First-principles data

r2SCAN ΔSCF predicts that a Zn atom (neighbours O at 1.94, 1.97 and 2.03 Å; H at 1.67 Å; nearest metal Zn at 2.78 Å; 1.67 Å from the defect) at an O vacancy holding two H (charge +2; as one H on metal and a hydroxyl; the missing O was bonded to 4 Zn; nearest metals Zn at 2.0 Å, Zn at 2.3 Å, Zn at 2.3 Å, Zn at 2.3 Å and Zn at 3.5 Å) in amorphous InGaZnO_x (In/Ga/Zn molar ratio 1/1/4) (remark: not checked against measurements; a learned potential made the glass; without the cell's charged background, about 0.2 eV higher per unit of positive charge) has a XPS chemical shift ΔEb of the Zn 2p level relative to its mean in the defect-free film of 0.28 eV.
HSE06 ΔSCF on r2SCAN geometries gives a Zn atom (neighbours O at 2.05, 2.11, 2.18, 2.23 and 2.26 Å; H at 1.80 Å; nearest metal Zn at 2.86 Å; 1.77 Å from the defect) at an O vacancy holding one H (charge +1; as H on metal; the missing O was bonded to 2 In and 2 Zn; nearest metals Zn at 1.8 Å, In at 2.1 Å, In at 2.5 Å, Zn at 2.6 Å and In at 3.1 Å) in amorphous In-Ga-Zn oxide (In:Ga:Zn = 3:1:2) (remark: not checked against measurements; a learned potential made the glass; without the cell's charged background, about 0.2 eV higher per unit of positive charge) a XPS chemical shift ΔEb of the Zn 2p level relative to its mean in the defect-free film of 0.29 eV.
HSE06 ΔSCF on r2SCAN geometries predicts that a Zn atom (neighbours O at 1.88, 1.91, 1.94 and 2.12 Å; nearest metal Ga at 2.88 Å; 2.39 Å from the defect) at interstitial H (charge +1; as a hydroxyl; nearest metals Zn at 2.4 Å, Zn at 2.4 Å, In at 2.7 Å, In at 2.8 Å and In at 2.8 Å) in amorphous InGaZnO_x (In/Ga/Zn molar ratio 2/1/3) (remark: not checked against measurements; a learned potential made the glass; without the cell's charged background, about 0.2 eV higher per unit of positive charge) has a XPS chemical shift ΔEb of the Zn 2p level relative to its mean in the defect-free film of 0.11 eV.
LAK ΔSCF on r2SCAN geometries predicts that a Zn atom (neighbours O at 1.88, 1.89 and 1.90 Å; nearest metal Ga at 2.91 Å; 2.22 Å from the defect) at an O vacancy (charge +2; the missing O was bonded to 2 In and 2 Zn; nearest metals Zn at 2.2 Å, Zn at 2.4 Å, In at 2.5 Å, In at 2.7 Å and Ga at 2.9 Å) in amorphous In-Ga-Zn oxide (In:Ga:Zn = 2:1:1) (remark: not checked against measurements; a learned potential made the glass; includes a lasting rearrangement of the glass; without the cell's charged background, about 0.2 eV higher per unit of positive charge) has a XPS chemical shift ΔEb of the Zn 2p level relative to its mean in the defect-free film of 0.45 eV.
r2SCAN ΔSCF gives a Zn atom (neighbours O at 1.89, 2.01 and 2.10 Å; H at 1.66 Å; nearest metal Ga at 3.02 Å; 1.66 Å from the defect) at an O vacancy holding one H (charge -1; as H on metal; the missing O was bonded to 1 Ga and 2 Zn; nearest metals Ga at 1.8 Å, Zn at 2.1 Å, In at 2.5 Å, Zn at 3.0 Å and Zn at 3.4 Å) in amorphous InGaZnO4 (remark: not checked against measurements; a learned potential made the glass; metals trap two of the electrons, and in HSE06 such forms are almost never as stable as charge +1; includes a lasting rearrangement of the glass; without the cell's charged background, about 0.2 eV higher per unit of positive charge) a XPS chemical shift ΔEb of the Zn 2p level relative to its mean in the defect-free film of 0.49 eV.
r2SCAN ΔSCF gives a Zn atom (with a share of the trapped electrons; neighbours O at 1.98, 2.04 and 2.08 Å; nearest metal Zn at 2.71 Å; 1.64 Å from the defect) at an O vacancy (charge 0; the missing O was bonded to 1 In and 2 Zn; nearest metals Zn at 1.6 Å, Zn at 1.7 Å, In at 1.9 Å, Zn at 3.0 Å and Zn at 3.0 Å) in amorphous In-Ga-Zn oxide (In:Ga:Zn = 1:3:6) (remark: not checked against measurements; a learned potential made the glass) a XPS chemical shift ΔEb of the Zn 2p level relative to its mean in the defect-free film of 0.32 eV.
LAK ΔSCF on r2SCAN geometries predicts that the metal atom (of those within 4 Å) whose 1s level changes most at interstitial H (charge +1) in amorphous In-Ga-Zn oxide (In:Ga:Zn = 5:1:3) (remark: not checked against measurements; a learned potential made the glass; without the cell's charged background, about 0.2 eV higher per unit of positive charge; some sites aren't minima in HSE06; some sites include a lasting rearrangement of the glass) has a Zn 2p core-level shift (CLS) averaged over 6 Zn sites and referenced to the mean Zn binding energy in the defect-free film of 0.12 eV, a Zn 2p XPS binding-energy shift from the element's average in the defect-free film (lowest of 6 sites occupied by Zn) of -0.19 eV and a XPS binding-energy shift of Zn 2p from the zinc average in the defect-free film (highest value among 6 sites where the probed atom is Zn) of 0.32 eV.
LAK ΔSCF on r2SCAN geometries predicts that a Zn atom (neighbours O at 2.02, 2.10, 2.15 and 2.27 Å; H at 1.69 Å; nearest metal In at 3.01 Å; 1.69 Å from the defect) at an O vacancy holding two H (charge 0; as two H on metals; the missing O was bonded to 1 In and 3 Zn; nearest metals Zn at 1.8 Å, In at 2.1 Å, Zn at 2.1 Å, Zn at 2.6 Å and Zn at 3.5 Å) in amorphous InGaZnO_x (In/Ga/Zn molar ratio 1/1/2) (remark: not checked against measurements; a learned potential made the glass) has a XPS chemical shift ΔEb of the Zn 2p level relative to its mean in the defect-free film of 0.35 eV.
LAK ΔSCF on r2SCAN geometries predicts that a Zn atom (with a share of the trapped electrons; neighbours O at 1.95, 1.98 and 2.13 Å; nearest metal In at 2.72 Å; 1.77 Å from the defect) at an O vacancy (charge 0; the missing O was bonded to 3 In and 1 Zn; nearest metals Zn at 1.8 Å, In at 2.1 Å, In at 2.6 Å, In at 2.7 Å and Ga at 3.1 Å) in amorphous In-Ga-Zn oxide (In:Ga:Zn = 4:2:3) (remark: not checked against measurements; a learned potential made the glass) has a XPS chemical shift ΔEb of the Zn 2p level relative to its mean in the defect-free film of -0.21 eV.
LAK ΔSCF on r2SCAN geometries predicts that a Zn atom (neighbours O at 1.93, 1.94, 2.00 and 2.05 Å; nearest metal Zn at 2.85 Å; 2.49 Å from the defect) at interstitial H (charge +1; as a hydroxyl; nearest metals Zn at 2.5 Å, Zn at 2.5 Å, Zn at 2.6 Å, Zn at 2.7 Å and Zn at 2.8 Å) in amorphous In-Zn oxide (In:Zn = 1:5) (remark: not checked against measurements; a learned potential made the glass; includes a lasting rearrangement of the glass; without the cell's charged background, about 0.2 eV higher per unit of positive charge) has a XPS chemical shift ΔEb of the Zn 2p level relative to its mean in the defect-free film of 0.30 eV.
HSE06 ΔSCF on r2SCAN geometries gives the Mg–vacancy complex (Mg_Zn–V_Zn) in wurtzite ZnO (charge -2, atom: Zn with 4 O at 1.88 to 2.05 Å, 3.2 Å from the defect) (remark: such values missed their lab check, which had only other elements) a Zn 2p core-level shift relative to the perfect crystal of -1.03 eV.
HSE06 ΔSCF on r2SCAN geometries gives a Zn atom (neighbours O at 1.95, 1.95 and 2.00 Å; H at 1.58 Å; nearest metal Zn at 2.83 Å; 1.58 Å from the defect) at an O vacancy holding two H (charge 0; as two H on metals; the missing O was bonded to 1 In and 3 Zn; nearest metals Zn at 1.9 Å, Zn at 2.1 Å, Zn at 2.2 Å, In at 2.3 Å and Zn at 3.0 Å) in a-InZnO (In:Zn = 1:3) (remark: not checked against measurements; a learned potential made the glass) a XPS chemical shift ΔEb of the Zn 2p level relative to its mean in the defect-free film of 0.19 eV.
r2SCAN ΔSCF predicts that a Zn atom (with a share of the trapped electrons; neighbours O at 1.95, 2.00 and 2.09 Å; nearest metal Zn at 2.50 Å; 1.59 Å from the defect) at an O vacancy (charge 0; the missing O was bonded to 1 In, 1 Ga and 2 Zn; nearest metals Zn at 1.6 Å, Ga at 1.8 Å, Zn at 1.8 Å, In at 2.9 Å and Zn at 3.4 Å) in amorphous In-Ga-Zn oxide (In:Ga:Zn = 2:1:2) (remark: not checked against measurements; a learned potential made the glass) has a XPS chemical shift ΔEb of the Zn 2p level relative to its mean in the defect-free film of -0.20 eV.
LAK ΔSCF on r2SCAN geometries predicts that a Zn atom (neighbours O at 1.97, 2.00 and 2.07 Å; H at 1.65 Å; nearest metal Zn at 2.67 Å; 1.65 Å from the defect) at interstitial H (charge -1; as H on metal; nearest metals Zn at 1.6 Å, In at 1.9 Å, Zn at 2.4 Å, Zn at 2.7 Å and In at 2.8 Å) in a-InZnO (In:Zn = 1:1) (remark: not checked against measurements; a learned potential made the glass; usually not the lowest form at this charge; without the cell's charged background, about 0.2 eV higher per unit of positive charge) has a XPS chemical shift ΔEb of the Zn 2p level relative to its mean in the defect-free film of 0.22 eV.
HSE06 ΔSCF on r2SCAN geometries gives a Zn atom (neighbours O at 1.90, 1.90, 2.04 and 2.22 Å; nearest metal Zn at 2.88 Å; 2.04 Å from the defect) at an O vacancy (charge +2; the missing O was bonded to 1 In and 3 Zn; nearest metals Zn at 2.0 Å, In at 2.3 Å, Zn at 2.4 Å, Zn at 2.5 Å and In at 3.6 Å) in amorphous In-Ga-Zn oxide (In:Ga:Zn = 5:1:6) (remark: not checked against measurements; a learned potential made the glass; without the cell's charged background, about 0.2 eV higher per unit of positive charge) a XPS chemical shift ΔEb of the Zn 2p level relative to its mean in the defect-free film of 0.71 eV.
r2SCAN ΔSCF predicts that a Zn atom (neighbours O at 1.81, 1.90 and 1.90 Å; nearest metal Zn at 2.92 Å; 2.35 Å from the defect) at an O vacancy (charge +2; the missing O was bonded to 1 Ga and 3 Zn; nearest metals Zn at 2.0 Å, Zn at 2.3 Å, Zn at 2.5 Å, Ga at 3.2 Å and Ga at 3.2 Å) in a-GaZnO (Ga:Zn = 1:1) (remark: not checked against measurements; a learned potential made the glass; includes a lasting rearrangement of the glass; without the cell's charged background, about 0.2 eV higher per unit of positive charge) has a XPS chemical shift ΔEb of the Zn 2p level relative to its mean in the defect-free film of 0.83 eV.
HSE06 ΔSCF on r2SCAN geometries predicts that a Zn atom (neighbours O at 1.91, 1.92 and 2.02 Å; H at 1.87 Å; nearest metal Ga at 2.96 Å; 1.87 Å from the defect) at interstitial H (charge -1; as H on metal; nearest metals Zn at 1.9 Å, In at 1.9 Å, Ga at 2.6 Å, In at 2.8 Å and Zn at 2.8 Å) in amorphous InGaZnO_x (In/Ga/Zn molar ratio 1/3/2) (remark: not checked against measurements; a learned potential made the glass; usually not the lowest form at this charge; includes a lasting rearrangement of the glass; without the cell's charged background, about 0.2 eV higher per unit of positive charge) has a XPS chemical shift ΔEb of the Zn 2p level relative to its mean in the defect-free film of 0.06 eV.
HSE06 ΔSCF on r2SCAN geometries gives a Zn atom (with a share of the trapped electrons; neighbours O at 1.83 and 2.14 Å; nearest metal Ga at 2.35 Å; 1.29 Å from the defect) at an O vacancy (charge 0; the missing O was bonded to 1 Ga and 2 Zn; nearest metals Zn at 1.3 Å, Ga at 1.8 Å, Zn at 2.8 Å, Ga at 3.0 Å and Zn at 3.1 Å) in a-GaZnO (Ga:Zn = 2:1) (remark: not checked against measurements; a learned potential made the glass; includes a lasting rearrangement of the glass) a XPS chemical shift ΔEb of the Zn 2p level relative to its mean in the defect-free film of -0.05 eV.
r2SCAN ΔSCF gives a Zn atom (neighbours O at 2.00, 2.03 and 2.04 Å; H at 1.70 Å; nearest metal Zn at 3.08 Å; 1.7 Å from the defect) at an O vacancy holding two H (charge 0; as two H on metals; the missing O was bonded to 1 In and 3 Zn; nearest metals Zn at 1.9 Å, Zn at 2.1 Å, In at 2.1 Å, Zn at 2.8 Å and Zn at 3.3 Å) in amorphous InGaZnO_x (In/Ga/Zn molar ratio 3/1/1) (remark: not checked against measurements; a learned potential made the glass) a XPS chemical shift ΔEb of the Zn 2p level relative to its mean in the defect-free film of 0.27 eV.
HSE06 ΔSCF on r2SCAN geometries gives a Zn atom (with a share of the trapped electrons; neighbours O at 1.92, 2.01 and 2.16 Å; nearest metal Ga at 2.39 Å; 2.51 Å from the defect) at interstitial H (charge -1; as a hydroxyl; nearest metals Ga at 2.4 Å, Zn at 2.5 Å, Zn at 2.5 Å, Zn at 2.6 Å and Zn at 3.0 Å) in a-GaZnO (Ga:Zn = 1:5) (remark: not checked against measurements; a learned potential made the glass; it may ionize in a larger cell; metals trap two of the electrons, and in HSE06 such forms are almost never as stable as charge +1; includes a lasting rearrangement of the glass; without the cell's charged background, about 0.2 eV higher per unit of positive charge) a XPS chemical shift ΔEb of the Zn 2p level relative to its mean in the defect-free film of -0.35 eV.
r2SCAN ΔSCF predicts that a Zn atom (neighbours O at 1.92, 2.07, 2.10 and 2.22 Å; H at 1.76 Å; nearest metal In at 2.78 Å; 1.64 Å from the defect) at an O vacancy holding one H (charge -1; as H on metal; the missing O was bonded to 3 In and 1 Zn; nearest metals Zn at 1.6 Å, In at 2.1 Å, In at 2.2 Å, In at 3.6 Å and In at 3.7 Å) in amorphous InGaZnO_x (In/Ga/Zn molar ratio 4/1/1) (remark: not checked against measurements; a learned potential made the glass; it may ionize in a larger cell; metals trap two of the electrons, and in HSE06 such forms are almost never as stable as charge +1; includes a lasting rearrangement of the glass; without the cell's charged background, about 0.2 eV higher per unit of positive charge) has a XPS chemical shift ΔEb of the Zn 2p level relative to its mean in the defect-free film of 0.53 eV.
HSE06 ΔSCF gives a Zn atom (bonded to 4 O at 1.87 to 2.11 Å; 4.0 Å from the defect's centre; 1.3 Å into the amorphous HfO2 from the interface) at an O vacancy with added F (charge +1; 0.8 Å into the amorphous InGaZnO4 from the interface) in a stack of a-HfO2/a-InGaZnO4 stack (remark: atoms' shifts narrowly missed their lab check; one small model of the interface; includes a wider rearrangement of the stack; atoms move off their sites) an EB(Zn 2p, with defect) − EB(Zn 2p, same atom without defect) of 0.25 eV.
PBEsol ΔSCF on HSE06 geometries predicts that a Zn atom (bonded to 3 O at 1.85 to 1.93 Å; 2.9 Å from the defect's centre; 1.5 Å into the amorphous In3GaZn2O8 from the interface) at an O vacancy with added H (charge +3; 0.3 Å into the amorphous HfO2 from the interface) in a stack of amorphous HfO2 on amorphous In3GaZn2O8 (remark: atoms' shifts narrowly missed their lab check; one small model of the interface; includes a wider rearrangement of the stack; atoms move off their sites; the passivant doesn't stay bonded at the defect) has a ΔBE(Zn 2p) vs. the interior mean of defect-free amorphous In3GaZn2O8 of 1.25 eV, a zinc 2p chemical shift excluding final-state screening, referred to the average photoemission line inside the amorphous In3GaZn2O8 film without the defect of 1.48 eV and a final-state term in ΔEB(Zn 2p), taking the interior mean of the defect-free amorphous In3GaZn2O8 as zero of -0.23 eV.
r2SCAN ΔSCF on HSE06 geometries gives a Zn atom (bonded to 3 O at 1.97 to 2.09 Å and 1 C at 2.04 Å; bonded to the added C; 3.8 Å into the amorphous InGaZn4O7 from the interface) at C on O's site with added H (charge 0; spin moment 1 μB; 1.4 Å into the amorphous InGaZn4O7 from the interface) in a stack of a-Al2O3/a-InGaZn4O7 stack (remark: atoms' shifts narrowly missed their lab check; one small model of the interface; the mean of any spin-split line; includes a wider rearrangement of the stack; a lower structure may be missing) a ΔBE(Zn 2p) vs. the interior mean of defect-free amorphous InGaZn4O7 of -0.14 eV.